When Co3Ta (I4/mmm) is calculated with r2SCAN meta-GGA, the ρλ figure of merit along the worst transport axis is 18.9 ×10⁻¹⁶ Ω m² and the spin polarisation of the current is 17 %.

We ran r2SCAN meta-GGA on PtRhCa (Imma) and found that its ρλ figure of merit along the worst transport axis is 14.7 ×10⁻¹⁶ Ω m².

When Ti5CO2N2 (R-3m) is calculated with r2SCAN meta-GGA, the ρλ figure of merit along the worst transport axis is 21.5 ×10⁻¹⁶ Ω m².

When CuPd8Ni2 (C2/m) is calculated with r2SCAN meta-GGA, the ρλ figure of merit along the worst transport axis is 14.4 ×10⁻¹⁶ Ω m² and the spin polarisation of the current is 45 %.

When Rh3Ni3MgP4 (P-6m2) is calculated with r2SCAN meta-GGA, the ρλ figure of merit along the worst transport axis is 20.1 ×10⁻¹⁶ Ω m².

When BaPd2Ag10 (Fmmm) is calculated with r2SCAN meta-GGA, the ρλ figure of merit along the worst transport axis is 18.6 ×10⁻¹⁶ Ω m².

We ran r2SCAN meta-GGA on CuSc5Se4 (I4/m) and found that its ρλ figure of merit along the worst transport axis is 55.8 ×10⁻¹⁶ Ω m².

We ran r2SCAN+rVV10 on Bi3HfSr (Pbcm) and found that its ρλ figure of merit along the worst transport axis is 320 ×10⁻¹⁶ Ω m².

When CuNiZr2 (Pm) is calculated with r2SCAN meta-GGA, the ρλ figure of merit along the worst transport axis is 20.8 ×10⁻¹⁶ Ω m² and the spin polarisation of the current is -9 %.

We ran r2SCAN meta-GGA on Cr5As4 (I4/m) and found that its ρλ figure of merit along the worst transport axis is 143 ×10⁻¹⁶ Ω m².

When AlZnLa (Imma) is calculated with r2SCAN meta-GGA, the ρλ figure of merit along the worst transport axis is 15.9 ×10⁻¹⁶ Ω m².

When SnNi2Mg6 (Immm) is calculated with r2SCAN meta-GGA, the ρλ figure of merit along the worst transport axis is 20.6 ×10⁻¹⁶ Ω m².

We ran r2SCAN meta-GGA on Al5Pd4Nb (P4/mmm) and found that its ρλ figure of merit along the worst transport axis is 17.4 ×10⁻¹⁶ Ω m².

When Al2RuLa8 (C2/m) is calculated with r2SCAN meta-GGA, the ρλ figure of merit along the worst transport axis is 33.4 ×10⁻¹⁶ Ω m².

We ran r2SCAN meta-GGA on ZrPt9Al2 (P4/mmm) and found that its ρλ figure of merit along the worst transport axis is 18.9 ×10⁻¹⁶ Ω m².

When Hf4C3S (P63/mmc) is calculated with r2SCAN meta-GGA, the ρλ figure of merit along the worst transport axis is 33.4 ×10⁻¹⁶ Ω m².

When Ga4NiEr (Cmcm) is calculated with r2SCAN meta-GGA, the ρλ figure of merit along the worst transport axis is 25.6 ×10⁻¹⁶ Ω m².

When IrY2La (Pnma) is calculated with r2SCAN meta-GGA, the ρλ figure of merit along the worst transport axis is 40.2 ×10⁻¹⁶ Ω m² and the spin polarisation of the current is 14 %.

When PtNb5 (Cmmm) is calculated with r2SCAN meta-GGA, the ρλ figure of merit along the worst transport axis is 15.5 ×10⁻¹⁶ Ω m².

When MnMoVTi (P4mm) is calculated with r2SCAN meta-GGA, the ρλ figure of merit along the worst transport axis is 56.0 ×10⁻¹⁶ Ω m².

When Ho2Pt9Ge3 (C2/c) is calculated with r2SCAN meta-GGA, the ρλ figure of merit along the worst transport axis is 60.5 ×10⁻¹⁶ Ω m².

We ran r2SCAN meta-GGA on Zn2CuPd (Pmmn) and found that its ρλ figure of merit along the worst transport axis is 10.7 ×10⁻¹⁶ Ω m².

When Au2AgCa (Cmcm) is calculated with r2SCAN meta-GGA, the ρλ figure of merit along the worst transport axis is 16.3 ×10⁻¹⁶ Ω m².

When Ni2MgGe (Cmcm) is calculated with r2SCAN meta-GGA, the ρλ figure of merit along the worst transport axis is 25.4 ×10⁻¹⁶ Ω m².